With r²SCAN+U+rVV10, we obtain for C8H16Mn3N6O16 (P-1, #2) an average net Bader charge per Mn atom of 1.60 e, an average net Bader charge per C atom of 1.40 e, an average net Bader charge per O atom of -1.29 e, an average net Bader charge per N atom of -0.95 e and an average net Bader charge per H atom of 0.64 e.
Calculations on CaPbHgO4 (P2/m) with r2SCAN yield an average net Bader charge per Ca atom of 1.59 e, an average net Bader charge per Pb atom of 2.08 e, an average net Bader charge per Hg atom of 1.04 e and an average net Bader charge per O atom of -1.18 e.
Calculations on AgO (P4_2/mmc, #131) with r2SCAN yield an average net Bader charge per Ag atom of 0.90 e and an average net Bader charge per O atom of -0.90 e.
Calculations on WFe4Pt5 (P4/mmm, #123) with r2SCAN yield an average net Bader charge per W atom of 0.93 e, an average net Bader charge per Fe atom of 0.76 e and an average net Bader charge per Pt atom of -0.79 e.